Calculated properties

According to r²SCAN, AsBa<sub>2</sub>F<sub>2</sub>SbZn<sub>2</sub> (space group P4mm, #99) has a mean phonon frequency (Ba) of 96 cm-1, a mean phonon frequency (Zn) of 117 cm-1, a mean phonon frequency (Sb) of 111 cm-1, a mean phonon frequency (As) of 131 cm-1 and a mean phonon frequency (F) of 222 cm-1.
At the r²SCAN level, half-Heusler BiGdNi shows a mean phonon frequency (Gd) of 113 cm-1, a mean phonon frequency (Ni) of 142 cm-1 and a mean phonon frequency (Bi) of 98 cm-1.
According to r²SCAN, MgPtTaO6 (space group P42nm) has a mean phonon frequency of 375 cm-1, a Debye temperature of the mean phonon frequency of 720 K, a widest phonon gap of 135 cm-1, a zero point energy of 69.8 meV/atom and an isochoric specific heat at 298 K of 0.338 J/(g K).
At the r2SCAN+rVV10 level, BiInS<sub>2</sub> (space group R-3m, #166) shows a mean phonon frequency of 114 cm-1, a Debye temperature of the mean phonon frequency of 219 K, a widest phonon gap of 0 cm-1, a zero point energy of 21.3 meV/atom and an isochoric specific heat at 298 K of 0.249 J/(g K).
At the r2SCAN+U level, CrInO<sub>6</sub>Te (space group P-31c, #163) shows a mean phonon frequency (In) of 161 cm-1, a mean phonon frequency (Cr) of 336 cm-1, a mean phonon frequency (Te) of 261 cm-1 and a mean phonon frequency (O) of 484 cm-1.
At the r²SCAN level, GaLa<sub>2</sub>O<sub>7</sub>Sb (space group Imma, #74) shows a mean phonon frequency (La) of 140 cm-1, a mean phonon frequency (Ga) of 194 cm-1, a mean phonon frequency (Sb) of 239 cm-1 and a mean phonon frequency (O) of 414 cm-1.
According to r²SCAN, BaAg2GeS4 (space group I222) has a mean phonon frequency (Ag) of 71 cm-1, a mean phonon frequency (Ba) of 78 cm-1, a mean phonon frequency (Ge) of 209 cm-1 and a mean phonon frequency (S) of 232 cm-1.
At the r²SCAN level, SmSnF7 (space group P21/c) shows a mean phonon frequency (Sm) of 152 cm-1, a mean phonon frequency (Sn) of 230 cm-1 and a mean phonon frequency (F) of 293 cm-1.
At the r²SCAN level, Cu<sub>2</sub>GeS<sub>2</sub>Se (space group Imm2, #44) shows a mean phonon frequency (Cu) of 118 cm-1, a mean phonon frequency (Ge) of 189 cm-1, a mean phonon frequency (Se) of 152 cm-1 and a mean phonon frequency (S) of 276 cm-1.
At the r2SCAN+rVV10 level, SrAs2S4 (space group P1) shows a mean phonon frequency (Sr) of 105 cm-1, a mean phonon frequency (As) of 162 cm-1 and a mean phonon frequency (S) of 218 cm-1.
At the r2SCAN+rVV10 level, S<sub>4</sub>Sn<sub>3</sub> (space group C2/m, #12) shows a mean phonon frequency (Sn) of 101 cm-1 and a mean phonon frequency (S) of 210 cm-1.
According to r²SCAN, C<sub>2</sub>Cs<sub>2</sub>Pt (space group P-3m1, #164) has a mean phonon frequency (Cs) of 55 cm-1, a mean phonon frequency (Pt) of 98 cm-1 and a mean phonon frequency (C) of 641 cm-1.
At the r2SCAN+U level, majindeite (Mg<sub>2</sub>Mo<sub>3</sub>O<sub>8</sub>) shows a mean phonon frequency (Mg) of 339 cm-1, a mean phonon frequency (Mo) of 282 cm-1 and a mean phonon frequency (O) of 486 cm-1.
At the r²SCAN level, Na2S2O7 (space group P-1) shows a mean phonon frequency (Na) of 168 cm-1, a mean phonon frequency (S) of 670 cm-1 and a mean phonon frequency (O) of 512 cm-1.
At the r²SCAN level, BaGa2As2O7 (space group R32) shows a mean phonon frequency (Ba) of 85 cm-1, a mean phonon frequency (Ga) of 255 cm-1, a mean phonon frequency (As) of 234 cm-1 and a mean phonon frequency (O) of 434 cm-1.
At the r²SCAN level, NOS<sub>2</sub>Y<sub>3</sub> (space group C2/m, #12) shows a mean phonon frequency (Y) of 177 cm-1, a mean phonon frequency (O) of 412 cm-1, a mean phonon frequency (N) of 484 cm-1 and a mean phonon frequency (S) of 228 cm-1.
According to r2SCAN+U, NiPt2O6 (space group P-31m) has a mean phonon frequency (Ni) of 194 cm-1, a mean phonon frequency (Pt) of 198 cm-1 and a mean phonon frequency (O) of 482 cm-1.
According to r²SCAN, BaO<sub>7</sub>Si<sub>2</sub>Zn<sub>2</sub> (space group Cmcm, #63) has a mean phonon frequency (Ba) of 91 cm-1, a mean phonon frequency (Zn) of 187 cm-1, a mean phonon frequency (Si) of 587 cm-1 and a mean phonon frequency (O) of 486 cm-1.
According to r²SCAN, Ir<sub>3</sub>O<sub>8</sub>Ru (space group Immm, #71) has a mean phonon frequency of 437 cm-1, a Debye temperature of the mean phonon frequency of 838 K, a widest phonon gap of 81 cm-1, a zero point energy of 81.3 meV/atom and an isochoric specific heat at 298 K of 0.255 J/(g K).
At the r2SCAN+rVV10 level, Hg<sub>2</sub>Se<sub>4</sub>Sn (space group I-4, #82) shows a mean phonon frequency (Hg) of 59 cm-1, a mean phonon frequency (Sn) of 141 cm-1 and a mean phonon frequency (Se) of 141 cm-1.
At the r²SCAN level, Ba3HoRu2O9 (space group P63/mmc) shows a mean phonon frequency (Ba) of 91 cm-1, a mean phonon frequency (Ho) of 152 cm-1, a mean phonon frequency (Ru) of 268 cm-1 and a mean phonon frequency (O) of 383 cm-1.
At the r2SCAN+rVV10 level, scandium(III) telluride (space group Fddd, #70) shows a mean phonon frequency (Sc) of 181 cm-1 and a mean phonon frequency (Te) of 102 cm-1.
At the r2SCAN+rVV10 level, calcium triflate (space group R-3, #148) shows a mean phonon frequency (Ca) of 224 cm-1, a mean phonon frequency (C) of 968 cm-1, a mean phonon frequency (S) of 674 cm-1, a mean phonon frequency (O) of 497 cm-1 and a mean phonon frequency (F) of 373 cm-1.
At the r2SCAN+rVV10 level, Bi<sub>3</sub>Ni (space group Pnma, #62) shows a mean phonon frequency (Ni) of 160 cm-1 and a mean phonon frequency (Bi) of 64 cm-1.
At the r²SCAN level, gadolinium pyrogermanate (space group P4<sub>1</sub>2<sub>1</sub>2, #92) shows a mean phonon frequency (Gd) of 140 cm-1, a mean phonon frequency (Ge) of 301 cm-1 and a mean phonon frequency (O) of 445 cm-1.
According to r²SCAN, TiW (space group Fd-3m, #227) has a mean phonon frequency (Ti) of 211 cm-1 and a mean phonon frequency (W) of 125 cm-1.
According to r2SCAN+U, FO<sub>3</sub>V<sub>2</sub> (space group Amm2, #38) has a mean phonon frequency (V) of 309 cm-1, a mean phonon frequency (O) of 444 cm-1 and a mean phonon frequency (F) of 310 cm-1.
According to r²SCAN, CaNi4B (space group P6/mmm) has a mean phonon frequency (Ca) of 199 cm-1, a mean phonon frequency (Ni) of 188 cm-1 and a mean phonon frequency (B) of 525 cm-1.
At the r²SCAN level, Ba2MgH6 (space group P-3m1) shows a mean phonon frequency (Ba) of 91 cm-1, a mean phonon frequency (Mg) of 252 cm-1 and a mean phonon frequency (H) of 823 cm-1.
At the r²SCAN level, Ca<sub>4</sub>N<sub>4</sub>Ta (space group P-1, #2) shows a mean phonon frequency of 308 cm-1, a Debye temperature of the mean phonon frequency of 591 K, a widest phonon gap of 106 cm-1, a zero point energy of 57.3 meV/atom and an isochoric specific heat at 298 K of 0.460 J/(g K).
At the r2SCAN+U level, SrV2F6 (space group P-31m) shows a mean phonon frequency (Sr) of 138 cm-1, a mean phonon frequency (V) of 258 cm-1 and a mean phonon frequency (F) of 276 cm-1.
At the r²SCAN level, COSc<sub>2</sub> (space group R-3m, #166) shows a mean phonon frequency (Sc) of 269 cm-1, a mean phonon frequency (C) of 542 cm-1 and a mean phonon frequency (O) of 344 cm-1.